Simulation summary

When CsSnF2Br (space group Cm) (+1.5% uniaxial strain along [010], other dimensions held) is calculated with DFT-PBEsol, the strain-induced change in total energy is 0.435 meV/atom and the uniaxial tensile stress (negative in compression) is 0.303 GPa.